Calculated properties

Q: What does r²SCAN+rVV10 give for Sb2SiS5 in No. 2?
A: The V/N is 27.1 A^3/atom.

Q: What does r²SCAN+rVV10 give for Ho2(SO4)3 in No. 5 (remark: 4f levels left out)?
A: The calculated smallest valence-to-conduction band separation at the same k-point is 5.40 eV.

Q: What does r2SCAN give for Fe2Al5Ge3 in Pmma?
A: The E_form is -0.09 eV/atom.

Task: estimate the r²SCAN+rVV10 result for Ni2Sb2Te5 in No. 187.
Answer: largest atomic magnetic moment 0.91 μB, spontaneous magnetization 0.00 T, magnitude of the spin polarization at the Fermi level 0.00 % and energy advantage of parallel spin alignment over the best alternative arrangement -72 meV per magnetic atom

Q: What does r²SCAN+U give for BaTmFe2O5 in No. 51?
A: The B_0 is 145 GPa.

Q: What does HSE06 give for Na2CdZrO4 in P2/c?
A: The V/N is 12.8 A^3/atom.

Q: What does r²SCAN+DMFT at 600 K with a fixed double counting give for YThCrCoSi4 in Pmmn (double counting: fixed, bands: r2scan, kelvin: 600)?
A: The magnetic-ion PDOS normalized to the total DOS at the poorer DMFT gap edge (0 when the gap is absent or determined by a wide band) is 0.00 %.

Q: What does r²SCAN+rVV10 give for rucklidgeite (PbBi2Te4) in R-3m?
A: The V/N is 34.6 A^3/atom.

Task: estimate the r2SCAN result for SrSc2TiS6 in No. 19.
Answer: magnetization M 0.00 μB/atom

Q: What does r²SCAN+rVV10 give for Bi4Fe2O9 in No. 5?
A: The V/N is 15.7 A^3/atom.

Q: What does r²SCAN+rVV10 give for the (010) surface of SmTaON2 in Pnma (remark: perhaps lowered by a distortion)?
A: The surface formation energy is 1.81 J m⁻².

Q: What does r²SCAN+DMFT at 600 K with U = 5 eV and a fixed double counting give for Co3Ni4 in I4/mmm (u: 5.0, double counting: fixed, bands: r2scan, kelvin: 600)?
A: The magnetic-ion PDOS normalized to the total DOS at the poorer DMFT gap edge (0 when the gap is absent or determined by a wide band) is 0.00 %.

Q: What does r2SCAN give for the (010) surface of Y2SbTe2 in Ibam?
A: The surface formation energy is 0.45 J m⁻².

Task: estimate the r2SCAN result for Ni2GaAs in No. 31.
Answer: magnetization M 0.00 μB/atom

Q: What does r²SCAN+rVV10 give for Mo25Te8 in No. 87 (NM calculation)?
A: The density ρ is 8.78 g/cc, the atomisation energy per atom is 5.09 eV/atom and the total DOS at the Fermi energy is 0.721 per eV per atom.

Task: estimate the r²SCAN+U result for NiFeO2(OH)2 in No. 9.
Answer: magnetization M 0.12 μB/atom

Task: estimate the r2SCAN result for LaZrO2 in No. 143 (remark: the magnetic order is undecided).
Answer: largest atomic magnetic moment 0.05 μB, spontaneous magnetization 0.01 T and magnitude of the spin polarization at the Fermi level 4 %

Task: estimate the r²SCAN+U+rVV10 result for CoMo2F12 in No. 2.
Answer: V/N 12.9 A^3/atom

Q: What does G0W0 with the Wannier-Mott model (from r²SCAN) give for CaHg3As6O18Br2 in No. 1 (remark: with the binding by the Wannier-Mott model)?
A: The calculated E_g^opt (G0W0+BSE) is 3.51 eV.

Task: estimate the r²SCAN+rVV10 result for TlHg3O2F3 in No. 186.
Answer: V/N 16.3 A^3/atom

Task: estimate the r2SCAN result for Y2PtZrO6 in C2/m.
Answer: E_form -3.14 eV/atom

Task: estimate the r2SCAN result for Na2LiTi3H3F18 in No. 1.
Answer: density ρ 2.50 g/cc and atomisation energy per atom 4.59 eV/atom

Task: estimate the r²SCAN+rVV10 result for Fe4VSe5 in No. 11.
Answer: density ρ 5.45 g/cc, formation energy with respect to competing phases 53 meV per atom, atomisation energy per atom 4.29 eV/atom and total DOS at the Fermi energy 0.20 per eV per atom

Q: What does r2SCAN give for SrGaO in No. 12?
A: The density ρ is 5.08 g/cc, the formation energy with respect to competing phases is 111 meV per atom, the atomisation energy per atom is 4.38 eV/atom and the total DOS at the Fermi energy is 0.13 per eV per atom.

Q: What does r²SCAN+U give for ZnMnO2 in No. 8?
A: The density ρ is 5.04 g/cc.

Q: What does r²SCAN+rVV10 give for Mg4Fe9Cu2Cd3Al10 in No. 47?
A: The E_form is -0.16 eV/atom.

Task: estimate the r2SCAN result for CaSc3O5 in Cmcm.
Answer: shear modulus G 90 GPa and tensile modulus 228 GPa

Task: estimate the HSE06 result for Mn2GeWO6 in No. 14.
Answer: largest atomic magnetic moment 4.16 μB, spontaneous magnetization 0.90 T and energy advantage of parallel spin alignment over the best alternative arrangement 8 meV per magnetic atom

Q: What does r2SCAN give for Ba3Cd2Sc2As2O5 in No. 139?
A: The shear modulus G is 50 GPa and the tensile modulus is 124 GPa.

Q: What does PBEsol+DMFT at 600 K with a fixed double counting give for NbGa4 in No. 229 (double counting: fixed, bands: pbesol, kelvin: 600)?
A: The magnetic-ion PDOS normalized to the total DOS at the poorer DMFT gap edge (0 when the gap is absent or determined by a wide band) is 0.00 %.

Task: estimate the PBEsol result for SrSn2Sb2As4 in No. 164.
Answer: B_0 50 GPa

Task: estimate the r2SCAN result for Cr2Mn3H5 in No. 164.
Answer: shear modulus G 102 GPa and tensile modulus 238 GPa